Calculated properties

## the reactant complex of the gas-phase ligand exchange MoO2(acac)2 + AlCl3 → MoO2(acac)Cl + Al(acac)Cl2, singlet; acac: acetylacetonate
ωB97X-D3(BJ) (ωB97X-V for some structures) results
entropy at 298 K and 1 bar relative to the separated reactants: -185.8 J/(mol K)